## Mg$_{2}$Au$_{8}$Sb (space group C2/m)
r2SCAN meta-GGA results
shortest Mg–Au bond length: 2.79 angstrom
shortest Au–Sb bond length: 2.91 angstrom

## Y$_{8}$IrS$_{3}$ (space group P6$_{3}$mc)
r2SCAN+rVV10 results
shortest Y–Ir bond length: 2.70 angstrom
shortest Y–S bond length: 2.73 angstrom

## Cs$_{5}$U$_{2}$S$_{4}$AtCl$_{8}$ (space group Immm)
r2SCAN+rVV10 results
d$_{NN}$(S–S): 2.07 angstrom
shortest U–Cl bond length: 2.67 angstrom
shortest Cs–Cl bond length: 3.42 angstrom
shortest Cs–At bond length: 3.74 angstrom

## Pt$_{12}$GaSn$_{3}$ (space group P4/mmm)
r2SCAN meta-GGA results
shortest Pt–Ga bond length: 2.75 angstrom
d$_{NN}$(Pt–Pt): 2.75 angstrom
shortest Pt–Sn bond length: 2.83 angstrom

## C6H6BClO2 (space group P21/c)
r2SCAN+rVV10 results
shortest H–O bond length: 0.98 angstrom
shortest C–H bond length: 1.08 angstrom
shortest B–O bond length: 1.37 angstrom
d$_{NN}$(C–C): 1.39 angstrom
shortest C–Cl bond length: 1.73 angstrom

## V$_{5}$Mn (space group Imma)
r2SCAN meta-GGA results
d$_{NN}$(V–V): 2.51 angstrom
shortest V–Mn bond length: 2.55 angstrom

## Mo$_{3}$Cr$_{5}$ (space group Cmmm)
r2SCAN meta-GGA results
shortest Mo–Cr bond length: 2.58 angstrom
d$_{NN}$(Cr–Cr): 2.61 angstrom

## KTlAgBr$_{6}$ (space group C2)
r2SCAN+rVV10 results
shortest Ag–Br bond length: 2.61 angstrom
shortest Tl–Br bond length: 2.65 angstrom
shortest K–Br bond length: 3.22 angstrom

## Ag$_{8}$Au$_{2}$Zn (space group C2/m)
r2SCAN meta-GGA results
d$_{NN}$(Ag–Ag): 2.83 angstrom
shortest Ag–Zn bond length: 2.84 angstrom
shortest Ag–Au bond length: 2.88 angstrom

## CsAgBi$_{2}$O$_{4}$ (space group C2/m)
r2SCAN+rVV10 results
shortest Ag–O bond length: 2.03 angstrom
shortest Bi–O bond length: 2.11 angstrom
shortest Cs–O bond length: 2.98 angstrom

## Ba$_{2}$LuNpO$_{6}$ (space group Fm$\bar{3}$m)
r2SCAN meta-GGA results
shortest Np–O bond length: 2.13 angstrom
shortest Lu–O bond length: 2.19 angstrom
shortest Ba–O bond length: 3.06 angstrom

## BaRh$_{6}$Ge$_{3}$Si (space group P$\bar{6}$m2)
r2SCAN meta-GGA results
shortest Rh–Si bond length: 2.46 angstrom
shortest Rh–Ge bond length: 2.55 angstrom
shortest Ba–Ge bond length: 3.19 angstrom